formula, system, method, remark, result
amorphous SiO2 surface with an F coverage of 4.1 nm⁻², "etch step (*O)SiF3 + Cl2(g) → *OCl + SiClF3(g) (Cl2 breaking the last Si-O back bond; once the site has reacted with 1 HF), Si site with initial d(Si–F) = 1.56, 1.56, 1.57 Å and d(Si–O) = 1.60 Å, 1.45 nm² supercell", transition-state theory on RPBE//r2SCAN+rVV10, "r2SCAN+rVV10 missed its lab check on barriers; a lower path may exist; one patch of a glass that a learned potential made; one site of one small amorphous model; the surface is metastable, as it has a lower form", log10 of the reaction rate per free site (s⁻¹) from the gas at 1 Torr and 25 °C -58.7; log10 of the reaction rate per free site (s⁻¹) from the gas at 1 Torr and 250 °C -32.5; log10 of the reaction rate per free site (s⁻¹) from the gas at 1 Torr and 600 °C -18.5
clean adatom-covered Ge(111)-(2×2) surface, "reaction SbH3(g) → SbH2* + H* (dissociative adsorption; SbH2 goes to the Ge adatom and H to the Ge rest atom) at an adatom and the nearest rest atom (bare Ge and bare Ge), A = 1.66 nm² per surface cell", transition-state theory on RPBE//r2SCAN+rVV10, r2SCAN+rVV10 missed its lab check on barriers; a barrierless path may exist; a lower path may exist, log10 of the reaction rate per free site in s⁻¹ from the gas at 1 Torr and 300 °C -1.9; log10 of the reaction rate per free site in s⁻¹ from the gas at 1 Torr and 400 °C -1.3; log10 of the reaction rate per free site in s⁻¹ from the gas at 1 Torr and 500 °C -0.8
β-Si3N4(0001) with NH2 at 6.0 × 10¹⁴ cm⁻² and NH at 6.0 × 10¹⁴ cm⁻², "reaction N-H* + SiBr4 → N-SiBr3* + HBr (first ligand exchange), in-plane supercell area of 1.50 nm²", transition-state theory on r2SCAN+rVV10, this method missed its lab check on barriers, "log10 of the reaction rate per free site (s⁻¹) from the gas phase at 1 Torr and 100 °C 0.4; log10 of the reaction rate per free site (s⁻¹) from the gas phase at 1 Torr and 200 °C 0.4; log10 of the reaction rate per free site (s⁻¹) from the gas phase at 1 Torr and 300 °C 0.3; log10 of the reaction rate per free site (s⁻¹) from the gas phase at 1 Torr and 400 °C 0.4; base-10 log of the elementary-step rate constant, in s⁻¹, from the adsorbed initial state at 100 °C 7.2; base-10 log of the elementary-step rate constant, in s⁻¹, from the adsorbed initial state at 200 °C 8.2"
fluorinated w-ZnO(10-10) (11.9 F/nm²), "ligand transfer F* + TiBr4 → Br* + TiFBr3, which hands Br to a top Zn atom (originally bonded to 4 F and 1 O), surface area of 1.34 nm² per cell", transition-state theory on RPBE//r2SCAN+rVV10, "r2SCAN+rVV10 missed its lab check on barriers; a higher saddle may lie on the way; a lower path may exist; the barrier may be largely the molecule's release from another site; the surface is metastable, as it has a lower form", log10 of the reaction rate per free site (s⁻¹) from the gas at 1 Torr and 350 °C -5.3
fluorine-terminated silicon (110) with one Si-F bond per top-layer atom, "etch step (*Si)(*SiF)2SiF + HCl(g) → (*Si)(*SiF)SiClF + *SiHF (HCl breaking the Si-Si chain bond), simulation cell of 1.25 nm²", transition-state theory on HSE06-D3(BJ)//r2SCAN+rVV10, r2SCAN+rVV10 missed its lab check on barriers, log10 of the reaction rate per free site in s⁻¹ from the gas phase at 1 Torr and 25 °C -28.0; log10 of the reaction rate per free site in s⁻¹ from the gas phase at 1 Torr and 250 °C -14.8; log10 of the reaction rate per free site in s⁻¹ from the gas phase at 1 Torr and 600 °C -7.6; log base 10 of the per-second reaction rate constant of the adsorbed species at 25 °C -21.4; log base 10 of the per-second reaction rate constant of the adsorbed species at 250 °C -7.2
hydrogen-covered Si(001) with a (2×1) reconstruction, "reaction CH3(g) + H* → CH4(g) (abstraction by a radical) at a surface Ge atom next to Si, in-plane supercell area of 2.36 nm²", transition-state theory on HSE06-D3(BJ)//r2SCAN+rVV10, r2SCAN+rVV10 missed its lab check on barriers, log10 of the reaction rate per free site (s⁻¹) from the gas phase at 1 Torr and 400 °C 4.7; log10 of the reaction rate per free site (s⁻¹) from the gas phase at 1 Torr and 600 °C 4.7; log10 of the reaction rate per free site (s⁻¹) from the gas phase at 1 Torr and 800 °C 4.7; log10 of the reaction rate per free site (s⁻¹) from the gas phase at 1 Torr and 1000 °C 4.8
"bare tetragonal SrTiO3(001), SrO-ended", "etch step CF4(g) → CF3 (on 1 O and 1 Sr) + F (on 4 Sr and 1 Ti), with the surface's Ti-O, Sr-O and Sr-O parted (CF4 breaking its C-F bond), 1.21 nm² cell", transition-state theory on r2SCAN+rVV10, not checked against measurements, log10 of the reaction rate per free site (s⁻¹) from the gas at 1 Torr and 25 °C -18.4; log10 of the reaction rate per free site (s⁻¹) from the gas at 1 Torr and 250 °C -9.5; log10 of the reaction rate per free site (s⁻¹) from the gas at 1 Torr and 600 °C -4.5; log10 of the kinetic constant in s⁻¹ for the adsorbed molecule passing over the barrier at 25 °C -12.6; log10 of the kinetic constant in s⁻¹ for the adsorbed molecule passing over the barrier at 250 °C -2.0; log10 of the kinetic constant in s⁻¹ for the adsorbed molecule passing over the barrier at 600 °C 3.7